Calculated properties

| Formula | Space group | Method | Formation energy [eV per atom] |
|---|---|---|---|
| monoclinic CuAuCdO | #7 | r2SCAN | -0.6 |
| monoclinic FrFe$_{2}$Cl$_{7}$ | #8 | r²SCAN+U | -1.3 |
| rhombohedral MgIn$_{2}$GeO$_{6}$ | #146 | r²SCAN+U | -2.1 |
| monoclinic Y$_{5}$C$_{3}$P | #12 | r2SCAN | -0.7 |